compound	space group	case	theory	remark	result
a-InGaZnO₄	-	Zn atom (bonded to 4 O; 3.95 Å from the defect) at an O vacancy (charge +2; the missing O was bonded to 2 In, 1 Ga and 1 Zn; nearest metals In at 2.3 Å, Zn at 2.4 Å, In at 2.5 Å, Ga at 2.8 Å and Zn at 3.3 Å)	r²SCAN	not checked against measurements; a learned potential made the glass; without the cell's charged background, about 0.2 eV higher per unit of positive charge; with the core hole its sign may differ	initial-state Zn 1s binding energy relative to the average for zinc in the defect-free film 0.13 eV; Zn 1s binding energy shift in the initial-state approximation, relative to the same atom without the defect 0.05 eV
epsilon-Ti2N	P42/mnm	averaged over orientations, single crystal with fully diffuse surfaces	RPBE + a Boltzmann size-effect model	not checked against measurements; its bulk resistivity comes from a calculation that missed its lab check	line resistivity at 295 K (5 nm CD, aspect ratio 1) 63.1 μΩ cm; line resistivity at 295 K (10 nm CD, aspect ratio 1) 46.0 μΩ cm; line resistivity at 295 K (20 nm CD, aspect ratio 1) 37.7 μΩ cm; line resistivity at 295 K (50 nm CD, aspect ratio 1) 33.1 μΩ cm
In-Ga-Zn oxide (amorphous, 1:4:1 metal atomic ratio)	-	O atom (neighbours Ga at 1.86 Å (which has 5 O), Ga at 1.88 Å (3 O), In at 2.08 Å (5 O); 3.38 Å from the defect) at an O vacancy holding one H (charge 0; as H on metal; the missing O was bonded to 1 In, 1 Ga and 1 Zn; nearest metals Ga at 1.7 Å, In at 1.8 Å, Zn at 2.1 Å, Ga at 3.5 Å and Zn at 3.6 Å)	r²SCAN	a learned potential made the glass; it may ionize in a larger cell; this form is never the stable one in HSE06	atomic s spin population ρs in the PAW sphere 0.005 electrons; p-electron spin moment of the atom within its PAW sphere 0.037 electrons
non-crystalline Si₃N₄ with 4.3 surface NH₂ and 4.3 surface NH per square nanometer	-	reaction N-H* + Ru(tmm)(CO)3 → N-Ru(CO)3(tmm·H)* (Ru(tmm)(CO)3 = tricarbonyl(trimethylenemethane)ruthenium) at a full inhibitor layer of butyltrihydroxysilane (bound by Si(nBu)(OH)3 + NH2* → SiC4H11O3* + NH3; 3.4 per nm²), less one molecule per cell,, cell footprint 1.16 nm²	rev-vdW-DF2//r2SCAN+rVV10	not checked against measurements; its edge-sharing tetrahedra may be unusually reactive; one patch of a glass that a learned potential made; the reference layer relaxed to a lower form; the slab has a lower form	ETS − E(separated reactants) 1.48 eV; Ea from the adsorbed state 2.11 eV; shift of the transition-state energy by the inhibitor, inhibited less uninhibited surface, each at its best site 1.09 eV; reaction energy with the products still adsorbed, referenced to the separated reactants 0.88 eV
oxygen vacancy in amorphous In–Ga–Zn–O (In:Ga:Zn = 2:1:2)	-	EF at the CBM, referenced to ½O₂	HSE06	a learned potential made the glass; not checked against measurements	sample-to-sample σ of the lowest-site formation energy plus long-range migration barrier, q = +2 0.14 eV
Ir	Fm-3m	free-standing 1.11 nm thick (111) film, 5 atomic layers, with 7.8 O atoms/nm² adsorbed in an ordered layer on the top face, 300 K, current along [10-1]	r²SCAN	not checked against measurements	ballistic conductance per width G/W at -0.2 eV relative to the Fermi level 20.6 G₀/nm; ballistic conductance per width G/W at -0.1 eV relative to the Fermi level 20.8 G₀/nm; ballistic conductance per width G/W at +0.1 eV relative to the Fermi level 20.0 G₀/nm; ballistic conductance per width G/W at +0.2 eV relative to the Fermi level 17.8 G₀/nm
m-hafnium dioxide	-	Si_{Hf} defect, charge +1, spin 1/2, about C1 symmetry, nucleus: Si with 5 O at 1.71 to 1.88 Å, part of the defect, 2.76 Å from the atom with the most spin	HSE06	the isotropic part lacks core polarization	²⁹Si isotropic hyperfine coupling constant 15.9 MHz; anisotropic ²⁹Si hyperfine constant b (A∥ = a + 2b) -0.49 MHz
In-Ga-Zn oxide (amorphous, 2:1:1 metal atomic ratio)	-	In atom (neighbours O at 2.13, 2.15, 2.16, 2.17, 2.21 and 2.56 Å; nearest metal Ga at 3.03 Å; 4.56 Å from the defect) at an O vacancy (charge +1; the missing O was bonded to 1 In, 1 Ga and 1 Zn; nearest metals Ga at 1.6 Å, In at 2.3 Å, Zn at 2.6 Å, Ga at 3.4 Å and Zn at 3.5 Å)	LAK on r2SCAN geometries	not checked against measurements; a learned potential made the glass; the isotropic part lacks core polarization; this form is never the stable one in HSE06	isotropic part of the ¹¹⁵In hyperfine tensor 38.4 MHz; smallest-magnitude eigenvalue of the In-115 hyperfine matrix 37.1 MHz; ¹¹⁵In hyperfine interaction along the principal axis of second-strongest coupling 37.2 MHz; ¹¹⁵In hyperfine coupling tensor principal component (largest in magnitude) 41.0 MHz
PF on the (0001) surface of cobalt	-	-	optB88-vdW//rev-vdW-DF2	the same calculation in rev-vdW-DF2 missed its lab check	formation energy (gas-phase references: HF, PH₃, H₂) -1.87 eV
gas-phase reaction Ru(cyclo[CHCHCHCHN])(EtCp) + Si(OH)4 → Ru(OSi(OH)3)(EtCp) + cyclo[CHCHCHCHNH]	-	second reactant: a molecular model of a silanol, in a model with no Si-H; surface modeled: silica	ωB97M-V//ωB97X-D3(BJ)	not checked against measurements; the saddle lies below the separated products	ΔH‡(298 K) relative to separated reactants on the singlet surface 86.5 kJ mol⁻¹
In-Ga-Zn oxide (amorphous, 3:2:1 metal atomic ratio)	-	O atom (of a hydroxyl; neighbours In at 2.15 Å (which has 6 O), In at 2.19 Å (5 O), Zn at 2.42 Å (5 O); H at 0.985 Å; 0.98 Å from the defect) at interstitial H (charge +1; as a hydroxyl; nearest metals In at 2.4 Å, In at 2.6 Å, Ga at 2.6 Å, Ga at 2.6 Å and Zn at 2.7 Å)	r²SCAN	such values missed their lab check; a learned potential made the glass	¹⁷O NMR quadrupolar coupling parameter C_Q -4.96 MHz; EFG asymmetry parameter η 0.73
gas-phase reaction MoOF4 → MoOF3 + F	-	-	CCSD(T)//PBE0-D3(BJ)	-	ΔH_rxn at 298 K 422.3 kJ mol⁻¹
WSi₂ (tungsten silicide)	I4/mmm, No. 139	C11b-type, under equal biaxial tensile strains in (110), zero stress normal to the plane	r²SCAN	-	stored elastic energy when biaxially strained by 0.8% 3.2 meV per atom; stored elastic energy when biaxially strained by 2% 19.3 meV per atom; stored elastic energy when biaxially strained by 4% 71.8 meV per atom; stored elastic energy when biaxially strained by 6% 150.8 meV per atom; stored elastic energy when biaxially strained by 8% 250.2 meV per atom
gas-phase dissociation Al(MeCp)Me2 → Al(MeCp)Me + CH3	-	-	ωB97M-V//ωB97X-D3(BJ)	not checked against measurements	ΔE_diss(0 K) 3.40 eV
CHCHCCHCHC adsorbed on Si-terminated C49-TiSi2(021) (axes a < c < b)	-	-	rev-vdW-DF2	the surface itself rearranges	shortest interfacial C–Si bond, adsorbate C to surface Si 1.85 Å; shortest interfacial C–Ti bond, adsorbate C to surface Ti 2.30 Å; max. C-C bond length (adsorbate) 1.47 Å
adlayer of atomic Mo on Mo/Si-terminated tetragonal MoSi2(110)	-	1.25 nm² of surface per periodic cell	rev-vdW-DF2	-	φ (coverage 0.8 nm⁻²) 4.15 eV; average net Bader charge on each adsorbate at 0.8 nm^-2 -0.10 e; φ (coverage 16.8 nm⁻²) 5.31 eV; average net Bader charge on each adsorbate at 16.8 nm^-2 0.01 e
polar orthorhombic (Pca21) Hf0.5Zr0.5O2 with Ca on 9.38% of the cation sites and compensating vacancies on 4.69% of the O sites	-	stress-free, one quasi-random Zr15Hf14Ca3O61 cell	r²SCAN	the polar phase is strongly distorted; a more distorted form of the stress-free polar phase is lower; linear only in small fields	one third of the trace of the static dielectric tensor at fixed strain 28.8; static dielectric constant for E ∥ a (long axis), clamped cell 21.2; ε22(0), electronic plus ionic, at fixed strain 25.2; polar-axis (c) static dielectric constant, strain-clamped 39.8
wurtzite Al0.75Sc0.25N with Zn on 4.17% of the cation sites and O on 4.17% of the anion sites	-	stress-free, one quasi-random Al34Sc12Zn2N46O2 cell	LDA	not checked against measurements	cell parameter a 3.202 Å; lattice parameter c 4.963 Å
amorphous WO₃, OH coverage 4.1 nm⁻² (native WOx model)	-	reaction [C4H9S]* + MoCl5 → Cl* + [C4H9S]MoCl4 at a full inhibitor layer of butanethiol (bound by BuSH + OH* → C4H9S* + H2O; 4.1 per nm²), surface cell area 1.46 nm², p = 10 Pa	transition-state theory on HSE06-D3(BJ)//r2SCAN+rVV10	not checked against measurements; a lower path may exist; an unconfirmed saddle; one patch of a glass that a learned potential made; with estimated vibrations	Arrhenius activation energy of the reaction from the adsorbed state at 400 °C 1.06 eV; base-10 logarithm of the unimolecular rate constant from the adsorbed state in s⁻¹ at 400 °C 4.6; log10 of the reactive sticking coefficient at 400 °C -7.1
clean (110) surface of molybdenum	-	reaction MoCl5 → MoCl4* + Cl* at a full inhibitor layer of HCOOH (bound by HCOOH → CHO2* + ½ H2; 7.2 per nm²), cell footprint 1.54 nm²	optB88-vdW//r2SCAN+rVV10	not checked against measurements; the inhibitors move aside, over an unknown barrier	ETS − E(separated reactants) 0.63 eV; reaction energy with the products still adsorbed, referenced to the separated reactants 0.61 eV
Re(0001) with 1.0×10¹⁴ cm⁻² Cl adsorbed on the terrace	-	etch step *ReCl + *Cl → ReCl2(g) (the Re is an adatom, and takes Cl from the terrace), simulation cell with a 1.05 nm² cross-section parallel to the surface	r2SCAN+rVV10	not checked against measurements	energy change of the surface reaction up to the adsorbed products, without desorption 0.27 eV
the gas-phase dissociative electron attachment e⁻ + NCl3 → NCl2⁻ (as loosely held pieces) + Cl	-	-	ωB97M-V//ωB97X-D3(BJ)	not checked against measurements	thermochemical threshold Eth(0 K) -0.62 eV
NiCp2 adsorbed on bare α-Al2O3(0001)	-	undissociated, 0.73 molecules/nm²	ωB97M-V//r2SCAN+rVV10	not checked against measurements; partly dissociated, with a bond stretched by over 18%	Ead (negative values indicate attraction to the surface) -2.23 eV
an N dangling bond (backed by three Ga) near the interface of SiO2 on the polar faces of Al0.25Ga0.75N	-	1.1 Å into the Al0.25Ga0.75N from interface 2, the N face, (000-1), of Al0.25Ga0.75N against SiO2, Fermi level at the VBM of Al0.25Ga0.75N, against H2 molecules	r²SCAN	one site in one model; not checked against measurements	defect formation energy at charge 0, measured from the H-passivated configuration of the site 2.57 eV; defect formation energy at charge -1, measured from the H-passivated configuration of the site 3.99 eV
reaction Me-amd* → CH3CNCH3* + CH3N* on Ru/Si-terminated CsCl-type RuSi(110)	-	Me-amd: N,N'-dimethylacetamidinate	rev-vdW-DF2	-	dTS(C-N), breaking bond 2.16 Å; ν_imag of the transition state (magnitude, slab frozen) 237 cm-1; total net Bader charge of the adsorbed species in the TS geometry -1.65 e; ZPE(TS) − ZPE(reactant state) -0.10 eV
second saddle point along the reaction path for In–As bond rupture by HCl in water-solvated InCl₂(H₂O)-AsH₂ (cluster model for InAs)	-	3 further explicit waters, etchant at 1 mol/L, its parts already together, a path on which the metal first binds the new group; at this point: H transfer	ωB97M-V/SMD//B3LYP-D4	-	WBI of the In–As bond to the leaving group 0.77; q_IAO(central In) 1.01 e; IAO charge on the leaving As 0.16 e
amorphous In-Zn oxide (In:Zn = 2:1)	-	In atom (neighbours O at 2.10, 2.12, 2.16, 2.18 and 2.41 Å; nearest metal In at 3.27 Å; 3.98 Å from the defect) at an O vacancy (charge +1; the missing O was bonded to 4 In; nearest metals In at 1.7 Å, In at 2.4 Å, In at 2.5 Å, In at 2.8 Å and Zn at 3.6 Å)	r²SCAN	a learned potential made the glass; it may ionize in a larger cell; this form is never the stable one in HSE06	atomic s spin population ρs in the PAW sphere 0.004 electrons; p-electron spin moment of the atom within its PAW sphere 0.001 electrons; l = 2 spin population in the atom's PAW augmentation sphere 0.002 electrons
Al(C₂H₅)₂Cl(ads) → Al(C₂H₅)Cl(ads) + C₂H₅(ads) on RuAl(100) with Al termination	-	-	harmonic transition-state theory on optB88-vdW//rev-vdW-DF2	the same calculation in rev-vdW-DF2 missed its lab check on barriers; the saddle has no imaginary mode on a rigid slab	log10 of the forward rate constant in s⁻¹ at 200 °C 5.9; log10 of the forward rate constant in s⁻¹ at 300 °C 7.2; log10 of the forward rate constant in s⁻¹ at 400 °C 8.0; log10 of the reverse rate constant in s⁻¹ at 300 °C, per site at unit coverages 8.9; log10 of the reaction probability per incident gas molecule at 300 °C 0.0
α-cristobalite SiO₂(101) slab terminated by 4.9 single Si–OH groups per nm² of surface	-	etch step (*O)3Si(CH3) + H(g) → (*O)3Si(CH2•) + H2(g) (H• taking H), computational cell spanning 1.63 nm² in the surface plane	rev-vdW-DF2//r2SCAN+rVV10	not checked against measurements	binding energy of the reactant to the surface (negative if bound) -0.09 eV; reaction energy ΔEr (free reactants → free products) -0.10 eV; relative energy of the adsorbed product state (separated reactants = 0) -0.17 eV; energy required to desorb the volatile reaction product 0.06 eV
clean (100)-oriented TiN surface	-	F atom (bonded to C, and to Ti of the surface; one of 2 alike) of intact adsorbed CF3COOH, adsorption density 0.86 nm⁻²	PBEsol ΔSCF on r2SCAN+rVV10 geometries	not checked against measurements; at best metastable, as a reacted form is lower	F 1s XPS chemical shift referenced to F bonded to C in the free CF₃COOH molecule after addition of the adsorbate-free surface's work function -2.72 eV
V₃GeC	Cmcm, No. 63	r2SCAN-optimized geometry with lattice parameters a < c < b	r2SCAN + Boltzmann transport with a constant mean free path	this method missed its lab check; so anisotropic that a polycrystal's value can lie far from the mean	ordinary Hall coefficient R0 at 295 K in a weak field parallel to a (negative for electron-like carriers) -0.864 ×10⁻¹⁰ m³/C; ordinary low-field Hall coefficient RH for B ∥ b at 295 K (negative for electrons) -0.048 ×10⁻¹⁰ m³/C; low-field ordinary Hall coefficient RH at 295 K for B ∥ c -7.89 ×10⁻¹⁰ m³/C; orientationally averaged weak-field ordinary Hall coefficient at 295 K -2.93 ×10⁻¹⁰ m³/C
fcc-Ir(111)/bcc-Mo(110) (2 ML)/fcc-Ir(111) junction	-	bottom/middle/top, surface cell ratio 15:14:15, ε_max = 1.4%, in-plane rotation of close-packed rows between adjacent crystals 11° (lower interface), 11° (upper interface), leads co-oriented	PBEsol + SOC + Landauer transport	the same calculation in r2SCAN missed its lab check on sharp joins of pure metals; an idealized interface; a layer is distorted or partly rebuilt; a lower structure may exist	area-normalized resistance 1.56 fΩ m²; R̄ 73.8 %; Landauer–Büttiker conductance per unit area 0.4718 ×10¹⁵ S/m²